Task: estimate the GGA-PBEsol result for monoclinic CuCs2Te2 in C2/m, #12.
Answer: density of electronic states g(E) within roughly 0.2 eV on either side of the Fermi level 0.408 states/eV per atom

Task: estimate the GGA-PBEsol result for tetragonal Ni2TaMg in P4/mmm, #123.
Answer: density of electronic states g(E) within roughly 0.2 eV on either side of the Fermi level 0.575 states/eV per atom, average Fermi velocity 3.843 10⁵ m/s, Hill-averaged shear modulus GH 53.76 GPa, aggregate Young's modulus Y (VRH) 139.6 GPa, elastic modulus C11 181.7 GPa and elastic modulus C12 112.1 GPa

Q: What does BEEF-vdW give for FeRhNi4 in Amm2 (+2% biaxial strain in the (001) plane, other dimensions held)?
A: The density of electronic states g(E) within roughly 0.2 eV on either side of the Fermi level is 0.966 states/eV per atom, the spin polarization near EF is -65.36 % and the highest spin magnetic moment among all atomic sites is 2.889 μ_B.

Task: estimate the HSE result for BaMgAuSi2 in I-4m2.
Answer: density of electronic states g(E) within roughly 0.2 eV on either side of the Fermi level 0.225 states/eV per atom

Task: estimate the HSE result for tetragonal Ga2ZnV in I-4m2, #119 (+2.4% uniaxial deformation along [001]).
Answer: density of electronic states g(E) within roughly 0.2 eV on either side of the Fermi level 0.289 states/eV per atom and average Fermi velocity 6.879 10⁵ m/s

Task: estimate the rev-vdW-DF2 result for trigonal NbSn2Se3Te3 in P3m1, #156.
Answer: density of electronic states g(E) within roughly 0.2 eV on either side of the Fermi level 0.595 states/eV per atom

Q: What does r²SCAN+D3(BJ) give for orthorhombic Ba3O in Cmme, #67?
A: The density of electronic states g(E) within roughly 0.2 eV on either side of the Fermi level is 1.067 states/eV per atom.

Q: What does r²SCAN give for rhombohedral Mn6Si in R-3m, #166 (remark: doubtful)?
A: The density of electronic states g(E) within roughly 0.2 eV on either side of the Fermi level is 0.635 states/eV per atom, the spin polarization near EF is -14.84 % and the highest spin magnetic moment among all atomic sites is 3.654 μ_B.